{"formula": "RbHg4P2Bi", "sg": "R-3m", "xc": "PET-MAD-S 1.6 (machine-learned potential)", "shear modulus (Hill average) [GPa]": 17.59, "Young's modulus (Hill average) [GPa]": 45.68, "elastic constant C11 [GPa]": 76.05, "elastic constant C12 [GPa]": 36.59, "elastic constant C13 [GPa]": 17.37, "elastic constant C33 [GPa]": 55.33}
{"formula": "ZrRuAl", "sg": "Cmcm", "xc": "r2SCAN", "electron-phonon coupling constant λ": 0.569, "electrons' mean free path at 300 K [nm]": 5.185}
{"formula": "RbKPdCl4", "sg": "Pmmm", "xc": "HSE06", "energy of formation [eV/atom]": -1.56}
{"formula": "BaSr", "sg": "P-6m2", "xc": "PBEsol", "remark": "doubtful", "phonon-limited resistivity at 300 K [μΩ cm]": 86.3}
{"formula": "WIrGe", "sg": "F-43m", "xc": "HSE06", "density of states within about 0.2 eV of the Fermi level [states/eV per atom]": 0.656, "mean Fermi velocity [10⁵ m/s]": 4.323, "shear modulus (Hill average) [GPa]": 62.48, "Young's modulus (Hill average) [GPa]": 172.6, "elastic constant C11 [GPa]": 305.6, "elastic constant C12 [GPa]": 210.2}
{"formula": "In2O3", "sg": "C2/m", "case": "-3% uniaxial strain along [100]", "xc": "PBEsol", "lowest optical phonon at the zone centre (negative if imaginary) [cm⁻¹]": 58.24}
{"formula": "rock-salt NaBr", "xc": "HSE06", "calculated band gap [eV]": 5.34, "expt.": "band gap = 7.5 eV (NaCl structure)"}
{"formula": "Pb2CdSeSTe", "sg": "Cm, monoclinic", "xc": "r2SCAN+SOC", "remark": "doubtful: it includes the strain energy of another functional's geometry", "energy of formation [eV/atom]": -0.51}